According to SevenNet-0 (machine-learned potential), Hf3TaAu8 intermetallic in Immm, orthorhombic has a min. optical phonon freq. at Γ (imag. as negative) of 15.25 cm-1.
At the SevenNet-0 (machine-learned potential) level, manganese mercury oxide (Mn4HgO5) in I4/m, tetragonal shows a min. optical phonon freq. at Γ (imag. as negative) of 79.03 cm-1.